Simulation summary

| Compound | Space group | System | Method | Binding energy (positive if they attract) (Sc_Zr(-1) + Si_Zr(+1) → Sc_Zr–Si_Zr(0)) [eV] | Binding energy (positive if they attract) (Sc_Zr(-1) + Si_Zr(0) → Sc_Zr–Si_Zr(-1)) [eV] |
|---|---|---|---|---|---|
| monoclinic ZrO2 | P21/c | Sc–Si complex (Sc_{Zr}–Si_{Zr}) | PBE0 | 0.38 | 0.26 |